D03 Fe3Ga, (110) face by r²SCAN → r²SCAN ΔE_ads(O) -1.075 eV